Computed values

formula	space group	system	method	cell volume per atom [A^3/atom]
BaCaTi2O6	P4mm	+2% uniaxial strain along [110]	MACE-MPA-0 (machine-learned potential)	13